SrHfO3 (Cmcm) (+2% biaxial strain in the (001) plane, other dimensions held) was studied in DFT (r2SCAN), where its mean distance to the closest neighbouring atom equals 2.210 Å, its shortest Sr–neighbor distance in the first coordination shell equals 2.592 Å and its longest center-to-vertex distance in the Sr coordination polyhedron equals 2.808 Å.

hcp Ru (P63/mmc) (+3% uniaxial strain along [11-20], other dimensions held) was studied in DFT (r2SCAN), where its mean distance to the closest neighbouring atom equals 2.649 Å, its shortest Ru–neighbor distance in the first coordination shell equals 2.649 Å and its longest center-to-vertex distance in the Ru coordination polyhedron equals 2.782 Å.